HfLiZnZr in #99
functional: HSE06
density of states within about 0.2 eV of the Fermi level: 0.838 states/eV per atom
mean Fermi velocity: 2.830 10⁵ m/s

CdSe2Sn in #123, on the lattice of CdHgSe2
functional: SCAN
density of states within about 0.2 eV of the Fermi level: 0.172 states/eV per atom
mean Fermi velocity: 7.685 10⁵ m/s